First-principles data

Q: What does r²SCAN give for Ru on Ti's site at the top of the slip by 1/3[-12-10] on (10-10) in Ti [P63/mmc] (remark: this method probably overstates the magnetism)?
A: The magnetic moment of Ru at the site nearest the fault plane is 0.01 Bohr magnetons and the local magnetic moment on Ru in the bulk-like region away from the fault is 0.00 Bohr magnetons.